Simulation summary

tetragonal SrNiGe3 (I4mm, tetragonal), cobalt-for-nickel substitution, 1 in every 5 substituted; vdW-DF-cx; DOS within ~0.4 eV of E_F 0.354 states/eV per atom
monoclinic MgAu8Ga2(100) slab (C2/m, monoclinic), film thickness 14.2 Å; PET-OMat-S (machine-learned potential); surface energy σ 0.58 J/m2